Calculated properties

In4Ga4As3Sb5 [Pmm2], neutral Sb vacancy (site 5 of 5), 32-atom cell, from the pure elements | HSE06 (remark: doubtful: it includes the strain energy of another functional's geometry) | energy of formation: 2.6 eV
PdHfGe [#186], neutral V(Hf), 36-atom cell, from the pure elements | HSE06 (remark: doubtful: it includes the strain energy of another functional's geometry) | energy of formation: 3.6 eV
GaPtMg2O6 [#146], neutral V(Pt), 40-atom cell, from the pure elements | PBEsol | energy of formation: 6.6 eV
Al5Cu [#187], neutral V(Al) (site 3 of 3), 24-atom cell, Cu-rich | PET-OMAD-S (machine-learned potential) | energy of formation: 0.7 eV
Hf2TiSSe5 [P3m1], neutral S vacancy, 36-atom cell, from the pure elements | MACE-MPA-0+D3(BJ) (machine-learned potential) | energy of formation: 3.9 eV
Zr2V3W [R-3m], neutral Zr-on-V antisite, 24-atom cell, from the pure elements | PET-OMAD-S (machine-learned potential) | energy of formation: 0.7 eV
AlRhRuSi [#216], neutral Al(Si), 32-atom cell, from the pure elements | HSE06 (remark: doubtful: it includes the strain energy of another functional's geometry) | energy of formation: -1.4 eV
Ga2InP3 [#3], neutral V(P) (next to 3 Ga and 1 In), 24-atom cell, from the pure elements | PBEsol | energy of formation: 2.6 eV
Pt2CaB2C [#139], neutral C(B), 30-atom cell, from the pure elements | LDA (remark: doubtful: it includes the strain energy of another functional's geometry) | energy of formation: 2.1 eV
SnGe6 [P-1], neutral Sn vacancy, 28-atom cell, Ge-rich | LDA | energy of formation: 2.3 eV
Sn4Ge11Si [#156], neutral V(Ge) (site 6 of 11), 48-atom cell, from the pure elements | BEEF-vdW (remark: doubtful: it includes the strain energy of another functional's geometry) | energy of formation: 1.8 eV
Sn4Si4C5Ge3 [#1], neutral V(Si) (site 1 of 4), 32-atom cell, from the pure elements | optB88-vdW (remark: doubtful: it includes the strain energy of another functional's geometry) | energy of formation: -1.4 eV